Computed values

Formula, Space group, System, Method, Remark, Result
uncovered (111) face of iridium, -, "C atom (bonded to 3 H and Al, and to Ir of the surface) of intact adsorbed AlMe2(OiPr), surface concentration Γ = 0.98 nm⁻²", r²SCAN ΔSCF on r²SCAN+rVV10 geometries, "not checked against measurements; partly dissociated, with a bond stretched by over 18%", "C 1s binding energy shift relative to C bonded to 3 H and Al in gas-phase dimethylaluminum isopropoxide, after adding the work function of the adsorbate-free surface -0.37 eV; initial-state part of the C 1s shift (relative to C bonded to 3 H and Al in gaseous AlMe2(OiPr), after adding the adsorbate-free surface's work function) 2.59 eV; final-state (screening) part of the C 1s shift (relative to C bonded to 3 H and Al in gaseous AlMe2(OiPr), after adding the adsorbate-free surface's work function) -2.96 eV"
"amorphous mixed oxide of indium, gallium and zinc in the atomic proportions 4:1:1", -, "In atom (bonded to 6 O; to 5 O without the defect; 2.99 Å from the defect) at interstitial H (charge -1; as H on metal; nearest metals In at 1.8 Å, In at 2.0 Å, In at 2.9 Å, In at 3.0 Å and Ga at 3.0 Å)", r²SCAN, "not checked against measurements; a learned potential made the glass; usually not the lowest form at this charge; without the cell's charged background, about 0.2 eV higher per unit of positive charge; with the core hole its sign may differ", "initial-state In 1s core-level binding energy shift relative to the In average in the defect-free film 0.05 eV; In 1s binding energy shift in the initial-state approximation, relative to the same atom without the defect -0.35 eV"
the gas-phase reaction Si(CH3)3(NHSi(CH3)3) + Si(OH)(OSiH3)3 → Si(OH)(CH3)3 + Si(CH3)3(NHSi(OSiH3)3), -, second reactant: a molecular model of a lone silanol; surface modeled: silica, transition-state theory with Eckart tunneling on ωB97M-V//ωB97X-D3(BJ), not checked against measurements, log10 of the high-pressure-limit rate constant (cm³ molecule⁻¹ s⁻¹) at 100 °C -32.7; log10 of the high-pressure-limit rate constant (cm³ molecule⁻¹ s⁻¹) at 200 °C -30.0; log10 of the high-pressure-limit rate constant (cm³ molecule⁻¹ s⁻¹) at 300 °C -28.1; log10 of the high-pressure-limit rate constant (cm³ molecule⁻¹ s⁻¹) at 400 °C -26.8
B4 ZnO, -, "zinc vacancy, charge -1, spin 1/2, about Cs symmetry, nucleus: Zn with 4 O at 1.94 to 2.00 Å, 2.0 Å from the atom with the most spin, mean of 2 alike", HSE06, the isotropic part lacks core polarization, ⁶⁷Zn HFC tensor eigenvalue of least magnitude -16.3 MHz; ⁶⁷Zn principal hyperfine coupling constant (intermediate in magnitude) -17.2 MHz; ⁶⁷Zn HFC tensor eigenvalue of greatest magnitude -21.8 MHz
SiGe (F-43m) with Al on 6.25% of the Si sites (1.5×10²¹ cm⁻³), -, "ordered alloy, periodic array of neutral dopants, at the undoped r2SCAN lattice", r²SCAN, not checked against measurements, average linear lattice strain if the cell were allowed to relax 0.211 %; lattice strain Δa/a0 normalised by the number of dopant atoms per unit volume 1.44 Å³; calculated ΔEg from dopant-induced strain only 0.010 eV
fcc Ir(111) / Pd3Si-terminated Fe2P-type Pd2Si(0001) junction, -, "bottom layer named first, 16:3 surface-cell coincidence, residual strain ≤ 1.5%, close-packed rows at 21° to those of the preceding crystal", r²SCAN + Landauer transport, this method missed its lab check on sharp joins of pure metals; an idealized interface, specific resistance 2.59 fΩ m²; 1 − T̄ for electrons incident from the lower Ir (T̄ = mean transmission probability) 86.0 %; R̄ (incident from the upper Pd2Si) 47.0 %; Landauer conductance per unit cross-sectional area 0.2572 ×10¹⁵ S/m²
removal of OH from gaseous NbO(OH)2 to leave NbO(OH), -, -, r²SCAN-D4//ωB97X-D3(BJ), not checked against measurements, dissociation energy at 0 K 5.26 eV
gas-phase dissociative ionization e⁻ + Se(SiMe3)2 → Se(SiMe3) + SiMe3⁺ + 2 e⁻, -, -, ωB97M-V//ωB97X-D3(BJ), not checked against measurements, thermochemical reaction threshold ΔE(0 K) 9.64 eV
"fluorinated alpha-Al2O3(0001), 10.2 F/nm²", -, "reaction Al(py)2* + 3 F* → Al vacancy + AlF3(py)2(g) (py = pyridine) at a top Al atom (originally bonded to 3 F and 3 O), 1.37 nm² cell of a rebuilt version of the surface", HSE06-D3(BJ)//r²SCAN+rVV10, "not checked against measurements; a state may be metastable; the starting site has a lower form; the surface has many rebuilt forms, and lower ones may exist", desorption energy of the volatile etch product 5.11 eV
formation of MoO(OH)2Br2 from MoO2Br2 and H2O via gas-phase addition, -, -, PW6B95-D3(BJ)//ωB97X-D3(BJ), not checked against measurements, singlet TS enthalpy relative to isolated reactants (T = 298 K) 74.4 kJ mol⁻¹
the reaction Si2H6* → SiH3SiH2* + H* on Si-terminated NbSi2(10-12), -, -, rev-vdW-DF2, this method missed its lab check; it probably has a faster way to split, "forward barrier Ea,fwd, referenced to the adsorbed reactant 0.00 eV; ETS − E(gas-phase reactant) -0.98 eV"
gas-phase reaction Ti(NHMe)(OMe)3 → Ti(OMe)3 + NHMe, -, -, PBE0-D3(BJ), not checked against measurements, ΔH_diss(298 K) of the bond 299.1 kJ mol⁻¹; entropy of reaction at 298 K and 1 bar 199 J/(mol K)
clean (0001) facet of Ru, -, "reaction [C5HF6O2]* + HfCp(NMe2)3 → NMe2* + [C5HF6O2]Hf(C5H5)(NMe2)2* (HfCp(NMe2)3 = (cyclopentadienyl)tris(dimethylamido)hafnium) at a full inhibitor layer of hexafluoroacetylacetone (enol) (bound by Hhfac → C5HO2F6* + ½ H2; 2.5 per nm²), surface cell area 1.57 nm², p = 10 Pa", transition-state theory on rev-vdW-DF2//r²SCAN+rVV10, "not checked against measurements; from a constrained structure, not a true saddle; the final products' energy is unknown; with estimated vibrations", "log10 of the net turnover frequency in s⁻¹ at 150 °C, neglecting competing reactions -47.4; log10 of the net turnover frequency in s⁻¹ at 250 °C, neglecting competing reactions -39.7; log10 of the net turnover frequency in s⁻¹ at 350 °C, neglecting competing reactions -34.4"
the reaction SiHI* → SiI* + H* on Si-terminated NiSi2(111), -, -, rev-vdW-DF2, -, "Si-H separation at the saddle point for the dissociating bond 1.90 Å; transition-state imaginary-mode wavenumber with immobile slab atoms, sign dropped 689 cm⁻¹; net atomic Bader charges summed over the adsorbate in the transition state -0.22 e; ΔZPE‡ (forward) -0.09 eV"
gaseous RhCl⁻, -, "doublet, anion of: rhodium monochloride", ωB97X-D3(BJ), -, zero-point energy correction 0.017 eV; vibrational wavenumber in the harmonic approximation 267 cm⁻¹
β-Ga2O3, C2/m, "F on O's site next to N on O's site, charge 0, on the O site with 3 Ga at 1.84 to 1.94 Å and the O site with 4 Ga at 1.87 to 2.07 Å, atom: Ga with 5 O at 1.96 to 2.14 Å and 1 N at 1.97 Å, 2.0 Å from the defect", r²SCAN, -, ground-state partial charge on gallium from Bader analysis 1.94 e; shift in the QTAIM atomic charge of Ga from its value in the defect-free crystal -0.06 e
aqueous equilibrium [Cu(NH3)3]⁺ + NH3 ⇌ [Cu(NH3)4]⁺, -, -, LC-ωPBE-D3(BJ)/SMD//B3LYP-D4 with no outer waters, the same calculation in ωB97M-V/SMD missed its lab check; the method's mean absolute error on like measurements is 8.8 log units, common logarithm of the equilibrium binding constant at 25 °C -1.4
"oxygen-deficient ferroelectric o-phase HfO2 (Pca2_1), uncompensated, O-site vacancy fraction 3.12%", -, "(111)-oriented layer strained 0% along both in-plane axes, Hf32O62 cell", r²SCAN+rVV10, not checked against measurements, a 5.229 Å; b-axis lattice parameter 5.015 Å; c 5.024 Å
c-Si, -, "substitutional sulfur impurity, charge +1, spin 1/2, about C3v symmetry, nucleus: Si with 4 Si at 2.35 to 2.37 Å, 3.76 Å from the atom with the most spin, mean of 6 alike", PBEsol on HSE06 geometries, the isotropic part lacks core polarization, isotropic ²⁹Si hyperfine parameter A_iso -8.53 MHz; ²⁹Si anisotropic HFCC A_aniso (A∥ = A_iso + 2A_aniso) -0.50 MHz
clean Co(0001) single-crystal surface, -, "ordered monolayer of the sulfonic acid C8H18O3S (R-SO3H → RSO3* + ½ H2, R = octyl)", BEEF-vdW on rev-vdW-DF2 geometries, "not checked against measurements; a small difference, which magnifies errors", reaction energy per additional molecule as coverage goes from 3.17 to 3.81 nm⁻² (negative if favourable) -0.6 eV; reaction energy per additional molecule as coverage goes from 3.81 to 4.76 nm⁻² (negative if favourable) -1.6 eV
SbH2Cl⁻(g) → SbH2(g) + Cl⁻(g), -, -, ωB97M-V//ωB97X-D3(BJ), not checked against measurements, E_diss at 0 K 0.57 eV
gas-phase reaction Zn(NEtMe)2 + NH3 → Zn(NH2)(NEtMe) + HNEtMe, -, -, PBE0-D3(BJ), not checked against measurements; the saddle lies below the separated products; the barrier from the reactants' complex may be much higher, "one-step activation enthalpy at 298 K relative to the separated reactants -6.5 kJ mol⁻¹; S(TS) − ΣS(separated reactants) at 298 K and 1 bar, one step -160 J/(mol K)"
Mo/N-terminated β-Mo2N(001) with adsorbed Mo(NH)F5, -, -, r²SCAN+rVV10//rev-vdW-DF2, the same calculation in rev-vdW-DF2 missed its lab check; may include the slab's own magnetism, "ΔE_form (ref. Mo(s), HF(g), NH3(g), H2(g)) -5.89 eV"
a-In2O3, -, "O atom (bonded to 3 In; 2.97 Å from the defect) at an O vacancy (charge +2; the missing O was bonded to 4 In; nearest metals In at 2.0 Å, In at 2.4 Å, In at 2.5 Å, In at 2.7 Å and In at 3.2 Å)", HSE06 on r²SCAN geometries, such values missed their lab check; a learned potential made the glass; includes a lasting rearrangement of the glass, ¹⁷O quadrupole coupling C_Q (eQV_zz/h) 5.33 MHz
gas-phase CF3⁺ formation via e⁻ + Mo(CF3)F5 → MoF5 + CF3⁺ + 2e⁻, -, -, B2GP-PLYP-D3(BJ)//ωB97X-D3(BJ), not checked against measurements, thermochemical reaction threshold ΔE(0 K) 9.98 eV
"bare, unpassivated (-111) surface of the monoclinic polymorph of ZrO2", -, "Si atom (in H6NSi2; bonded to 3 H and N; one of 2 alike) of reacted trisilylamine (split into SiH3 (on O) and H6NSi2 (on Zr)), surface concentration Γ = 0.75 nm⁻²", r²SCAN ΔSCF on r²SCAN+rVV10 geometries, not checked against measurements; other products may be lower, Si 2p3/2 XPS chemical shift vs. the Si atom bonded to 3 H and N in the free SiH3(NSi2H6) molecule -1.36 eV; initial-state part of the Si 2p3/2 shift (relative to Si bonded to 3 H and N in gaseous SiH3(NSi2H6)) 0.03 eV; final-state (screening) part of the Si 2p3/2 shift (relative to Si bonded to 3 H and N in gaseous SiH3(NSi2H6)) -1.39 eV
isolated slab with 6 metal-atom layers built from bulk antipolar Pbca Hf0.5Zr0.5O2 in the (010) orientation, -, "orientation given for a 10.0 Å × 5.2 Å × 5.1 Å cell, alternating hafnium and zirconium planes, biaxial strain ε = -1.5%, bare surfaces", r²SCAN+rVV10, not checked against measurements; the k-mesh can miss a band edge, E_vac − E_VBM at the surface with the higher E_vac 7.62 eV; ionization energy of the surface with the lower vacuum level 7.41 eV; higher-vacuum-level-side electron affinity 4.05 eV; depth of the conduction band minimum below the lower of the two surface vacuum levels 3.85 eV; calculated E_gap (counting any surface states) 3.57 eV
isolated H⁰–Sr⁰ atom pair, -, "lowest electronic state found, relative to the separated-atom limit", scalar-relativistic ωB97M-V, not checked against measurements, interaction energy ΔE_int at 1.2 Å 5.227 eV; interaction energy ΔE_int at 1.3 Å 3.160 eV; interaction energy ΔE_int at 1.4 Å 1.632 eV; interaction energy ΔE_int at 1.5 Å 0.506 eV; interaction energy ΔE_int at 1.6 Å -0.310 eV
low-density amorphous structure of InGaZnO4 at 5.24 grams per cubic centimetre, -, "O atom (bonded to 2 In and 1 Ga; 2.79 Å from the defect) at an O vacancy holding two H (charge +2; as one H on metal and a hydroxyl; the missing O was bonded to 2 Ga and 2 Zn; nearest metals Ga at 1.8 Å, Ga at 1.9 Å, Zn at 2.6 Å, Zn at 3.4 Å and Zn at 3.6 Å)", r²SCAN, such values missed their lab check; a learned potential made the glass; includes a lasting rearrangement of the glass, ¹⁷O quadrupole coupling C_Q (eQV_zz/h) 4.88 MHz; quadrupole asymmetry parameter η 0.67
fluorine-doped silicate glass (SiOF) with 7 at% F (Si36F8O68 supercell), -, "one He atom, saddle-point configuration at the bottleneck of a single glass model, ring made of 9 Si and 9 O, centered 1.73 Å from the nearest atom of the undeformed glass, closest gas–glass pair He–F at 2.23 Å", r²SCAN+rVV10, the glass is a bond-switching model, atoms-in-molecules (AIM) charge on helium -0.01 e; largest single-atom displacement of the glass network 0.56 Å; glass strain energy 0.12 eV
monoclinic GaAl7N8, "Cm, no. 8", "substitutional zirconium impurity at the aluminum site, chemically ordered alloy, 4b site, 4 N neighbors, mean bond length 1.89 Å", HSE06, a lower state may be missing; this method missed its lab check on levels, "zero-phonon line (ZPL) for hole capture at q = 0 4.52 eV; structural relaxation energy after a defect of charge 0 captures a hole 0.77 eV; average phonon energy ⟨ħω⟩ for hole trapping at a defect of charge 0 76 meV; lower bound on the HR factor for hole capture at charge 0 10.1; classical barrier height Eb for nonradiative h⁺ capture at q = 0 4.59 eV; free-to-bound emission peak (radiative hole capture, initial q = 0) 3.75 eV"
Si3Ge in the P-4m2 structure with 6.25% substitution of Ge by Al (7.5×10²⁰ cm⁻³), -, "ordered alloy supercell, periodic charge-neutral doping, pristine r2SCAN lattice constants", r²SCAN, the same calculation in HSE06 missed its lab check, rigid-band optical mass change on switching on spin-orbit coupling (undoped host at the same hole concentration) 5 %